Simulation summary

Task: estimate the DFT (r2SCAN) result for Al3Sc2In2N7 (#139).
Answer: lattice constant a 3.135 Å, lattice constant c 30.32 Å, density 5.559 g/cm³, mean distance to the nearest neighbour 2.057 Å, shortest distance from N to its first shell of neighbours 1.907 Å and longest distance from N to its first shell of neighbours 2.420 Å